According to r2SCAN, Ag3BS3 (R3c) has a theoretical density of 5.16 g cm⁻³ and a cohesion energy of 3.62 eV atom⁻¹.

According to rev-vdW-DF2, CuTa2S6 (C2/m) has a theoretical density of 5.91 g cm⁻³, an energy relative to the most stable decomposition products of 61 meV atom⁻¹ and a DOS at the Fermi level of 0.48 per eV per atom.

At the r2SCAN+rVV10 level, CsC (Pnma) shows a magnetic moment of 0.00 μB/atom.

At the HSE06 level, BeAl2O4 (R-3m) shows a magnetic moment of 0.00 μB/atom.

At the HSE06 level, Cs2PdBr2Cl3 (I4/mmm) shows a magnetic moment of 0.00 μB/atom.

At the HSE06 level, (NH4)2B4O7·H2O (Fdd2) shows a computed smallest direct band-gap energy E_g,dir of 6.45 eV.

At the PBE level, LiSbO3 (C2/m) shows a magnetic moment of 0.00 μB/atom.

According to HSEsol, NaCuSe (P4/nmm) has a computed smallest direct band-gap energy E_g,dir of 1.17 eV, a theoretical density of 4.97 g cm⁻³ and an energy relative to the most stable decomposition products of -19 meV atom⁻¹.